Calculated properties

Calculations on a W atom occupying a Zn lattice site (W$_{\mathrm{Zn}}$) in ordered Mg$_{0.125}$Zn$_{0.875}$Se (F$\bar{4}$3m, #216) (an ordered alloy, on the 4b site with 4 Se neighbours at a mean 2.47 Å) with DD-RSH-CAM yield an emission FWHM at room temperature for electron capture in charge state +2 of 0.35 eV.
With DD-RSH-CAM, we obtain for a Cu atom occupying a Cd lattice site (Cu$_{\mathrm{Cd}}$) in ordered Mg$_{0.75}$Cd$_{0.25}$Te (P$\bar{4}$3m, #215) (an ordered alloy) (remark: a charge may not be stable; this method missed its lab check on levels) an emission FWHM at room temperature for electron capture in charge state 0 of 0.27 eV.